Calculated properties

KRb4CuO2Se (P4/mmm) by SCAN (remark: doubtful: it includes the strain energy of another functional's geometry) → ΔEf -1.22 eV atom⁻¹
cubic Al2CuPt (Fm-3m, cubic) by hybrid DFT (HSE06) → ΔEf -0.77 eV atom⁻¹
cubic MgOY3 (Pm-3m, cubic) by DFT (PBEsol) → ΔEf -1.29 eV atom⁻¹
cubic InPd2Ti (Fm-3m, cubic) by hybrid DFT (HSE06) → ΔEf -0.73 eV atom⁻¹
InAlSe3 (R32) by DFT (LDA) (remark: doubtful: it includes the strain energy of another functional's geometry) → ΔEf -0.63 eV atom⁻¹
tetragonal CaRbSb (P4/nmm, tetragonal) by PBEsol+D3 → ΔEf -0.91 eV atom⁻¹
orthorhombic AuPt3 (Pmmm, orthorhombic) by rMS-RPBEl (remark: doubtful: it includes the strain energy of another functional's geometry) → ΔEf 0.07 eV atom⁻¹
monoclinic In3ScSe6Y2 (C2/m, monoclinic) by DFT (PBEsol) (remark: doubtful: it relaxed to a cell whose proportions differ from the given one's by over 8%) → ΔEf -1.25 eV atom⁻¹
tetragonal BaNaO6Ti2 (P4/mmm, tetragonal) by DFT (PBEsol) → ΔEf -2.75 eV atom⁻¹
trigonal F6LiRbZr (P312, trigonal) by DFT (PBEsol) → ΔEf -3.41 eV atom⁻¹
tetragonal CsKLi2Te2 (P4mm, tetragonal) by MACE-MPA-0 (machine-learned potential) → ΔEf -1.08 eV atom⁻¹
BaSrAgZn (R3m) by DFT (LDA) → ΔEf -0.15 eV atom⁻¹
trigonal Cd2F6Mg (P-31m, trigonal) by r2SCAN+rVV10 → ΔEf -2.88 eV atom⁻¹
Cs3KAu4 (Pm-3m) by hybrid DFT (HSE06) → ΔEf -0.23 eV atom⁻¹
TiCu2Co2 (I4/mmm) by DFT (PBEsol) → ΔEf 0.05 eV atom⁻¹
monoclinic GeIn2 (C2/m, monoclinic) by DFT (PBEsol) → ΔEf 0.09 eV atom⁻¹
SnSi3Ge6 (Cm) by PET-OMAD-S (machine-learned potential) → ΔEf 0.04 eV atom⁻¹
Nb2Os3Sn2 (R3m) by DFT (PBEsol) → ΔEf -0.08 eV atom⁻¹
monoclinic Cl3Mg3P (Pm, monoclinic) by PET-OMat-S (machine-learned potential) → ΔEf -1.44 eV atom⁻¹
monoclinic Ca4CdMgPd4 (C2/m, monoclinic) by DFT (r2SCAN) → ΔEf -0.67 eV atom⁻¹
tetragonal Al2CuRh3 (P4/mmm, tetragonal) by DFT (r2SCAN) → ΔEf -0.79 eV atom⁻¹
tetragonal CdCs2O4Zr (I-4, tetragonal) by hybrid DFT (HSE06) → ΔEf -2.09 eV atom⁻¹
tetragonal Co2NiW (P4/mmm, tetragonal) by RPA@r2SCAN → ΔEf 0.08 eV atom⁻¹
tetragonal CuGa6La (P4/mmm, tetragonal) by DFT (r2SCAN) → ΔEf -0.43 eV atom⁻¹